Within r2SCAN on r2SCAN+rVV10 geometries, reacted SiH4 (split into SiH3 (on Cu and O) and H (on Cu)) on clean Cu2O(111) (adsorbate coverage of 0.81 per nm²) (remark: another termination may be more stable; the surface is metastable, as it has a lower form; includes a rearrangement of the slab; other products may be lower) is found to have a shift of the vacuum level by the adsorbate (relative to the adsorbate-free surface) of -0.29 eV.
Reacted SO2 (inserted into a surface Si-Si bond) on OH/H-terminated Si(100)-(2×1) (one of each per dimer, all OH on the same side of the dimer row) (adsorbate coverage of 0.85 per nm²) was studied in r2SCAN on r2SCAN+rVV10 geometries (remark: the surface is metastable, as it has a lower form; other products may be lower), where its shift of the vacuum level by the adsorbate (relative to the adsorbate-free surface) equals 0.17 eV.
Within r2SCAN on r2SCAN+rVV10 geometries, intact adsorbed Hf(NMe2)4 on AlN(0001) slab with three F adatoms per four first-layer Al atoms (adsorbate coverage of 1.00 per nm²) (remark: the slab has an unscreened polarization field; partly dissociated, with a bond stretched by over 18%; a bond of the surface opens) is found to have a shift of the vacuum level by the adsorbate (relative to the adsorbate-free surface) of -1.10 eV.
Within r2SCAN on r2SCAN+rVV10 geometries, intact adsorbed pyridine on bare 4H-SiC(11-20) (coverage 0.93 per nm²) is found to have a shift of the vacuum level by the adsorbate (relative to the adsorbate-free surface) of -0.48 eV.